First-principles data

| Formula | System | Theory | Remark | Trap level Et(+2/+1) above EV of monoclinic HfO2 [eV] | Trap level Et(+1/0) above EV of monoclinic HfO2 [eV] | Trap level Et(0/-1) above EV of monoclinic HfO2 [eV] | Trap level Et(-1/-2) above EV of monoclinic HfO2 [eV] |
|---|---|---|---|---|---|---|---|
| O vacancy with 2 Al in place of 2 Hf beside it near the interface of monoclinic HfO2(001) on amorphous SiO2 | d = 0.7 Å from interface 1 into m-HfO2 | TASK | one site in one model; a metastable level in HSE06; the same calculation in HSE06 missed its lab check | 0.39 | 0.59 | 5.48 | 4.99 |